Computed values

Task: estimate the r²SCAN+rVV10 result for an In-for-Ir substitution (In_Ir) in tetragonal Ti3IrO [I4/mcm, tetragonal] (1 in 8).
Answer: D(E) averaged from about 0.4 eV below to about 0.4 eV above E_F 0.792 states/eV per atom

Task: estimate the r2SCAN result for monoclinic Hf5Te8 [C2/m, monoclinic].
Answer: D(E) averaged from about 0.4 eV below to about 0.4 eV above E_F 0.451 states/eV per atom